Calculated properties

According to DD-PBE0 on HSE06 geometries, the sulfur-fluorine pair (S_Si–F_i) in Si (charge 0, spin 1/2, about Cs symmetry, nucleus: Si with 4 Si at 2.36 to 2.37 Å, 5.88 Å from the atom with the most spin, mean of 2 alike) (remark: probably depends on the cell's size; sensitive to the k-mesh) has a N↑ − N↓ in the atom's Voronoi cell of 0.007 electrons.
According to rev-vdW-DF2, CH2CHNCH adsorbed on Al-terminated NiAl(100) has a net atoms-in-molecules (AIM) charge of the adsorbate of -2.17 e, a work function change upon adsorption at one adsorbate per 1.0 nm² of -0.21 eV and a wavenumber of the stiffest harmonic adsorbate mode of 3120 cm^-1.
According to r2SCAN+rVV10, the band of the C-C stretch of CH2 bonded to two C (mixed with the bend of CH bonded to two C and Ru; one mode per cell) at the reacting site after the step Ru(chd)(CO)3 → Ru(chd)(CO)2* + CO (chd = 1,3-cyclohexadiene) on (0001)-oriented α-Al2O3 with a hydroxylated surface (15.3 bridging OH sites/nm²) (1.4 nm² cell) (remark: not checked against measurements; the product may have lower forms) has an IIR per cell (E ⊥ surface) of 0.0 km/mol.
At the r2SCAN-D4/SMD//B3LYP-D4 level, H3PO4-mediated hydrolytic scission of the Si–O bond in aqueous SiF3-OTi(OH)3 (a molecular model of titanium silicate) (3 further explicit waters, etchant at 1 mol/L, associative path) (remark: this method missed its lab check; the metal has fewer neighbors than in many solids, so may react far more easily than its film; the metal may hold too few waters; forms with a further bridge, which can be much lower, were left out) shows a largest free energy barrier at 25 °C measured from the reactants or any preceding on- or off-pathway minimum of 53.5 kJ/mol and a log10(k_Eyring/s⁻¹) per bond at 25 °C with 1 mol/L etchant of 3.4.
At the optB88-vdW//rev-vdW-DF2 level, the reaction SiH4* → SiH3* + H* on Si-terminated PtSi(011) (axes b < a < c) precovered with 3.8 CH2CHCH2 per nm² (1.58 nm² cell) (remark: the same calculation in rev-vdW-DF2 missed its lab check on clean surfaces' barriers; the barrier may be too low, as DFT didn't follow the whole path; it binds differently on the clean surface) shows a transition-state destabilization relative to the clean surface, both energies referenced to the gas (positive = less stable) of 0.13 eV.
At the HSE06 on r2SCAN geometries level, crystalline AlSb (F-43m) containing 6.25 Ge_Al impurities per hundred Al sites (1.1×10²¹ cm⁻³) (periodic array of neutral dopants, at the undoped r2SCAN+rVV10 lattice, no spin-orbit coupling) (remark: not checked against measurements; its carriers are neither clearly free nor bound) shows a calculated average majority-spin in-gap impurity band energy relative to the VBM of 1.26 eV, a calculated lower edge of the majority-spin in-gap impurity band relative to the VBM of 0.80 eV, a calculated top of the spin-up (majority) in-gap impurity band, referenced to the valence band top of 1.37 eV, an occupancy of the majority-spin in-gap impurity band of 76 %, a percentage germanium character of the dopant-induced in-gap band in the majority spin channel of 21 % and a contribution of the atoms neighboring Ge to the majority-spin in-gap impurity band of 48 %.
At the RPBE//rev-vdW-DF2 level, the reaction Al(Me-amd)Cl* → Al(Me-amd)* + Cl* on Al/Ru-terminated RuAl(110) (Me-amd: N,N'-dimethylacetamidinate) (remark: the top lies below the separated reactants or products) shows a transition-state energy relative to the adsorbed reactant of -0.19 eV.
According to LDA, Pca2₁ ZrO2 with an uncompensated oxygen-vacancy concentration of 3.12% of the O sublattice ((001) film at +2% biaxial strain, Zr32O62 cell, uniform polarization reversal with oxygen crossing the cation planes, through Pbcm) (remark: not checked against measurements) has a switching barrier Eb of 89.7 meV per formula unit, an energy of the switched state relative to the initial state, with the dopant sites unchanged of 2.5 meV per formula unit and a c-axis spontaneous polarization, half the polarization change on switching of 63.9 μC/cm².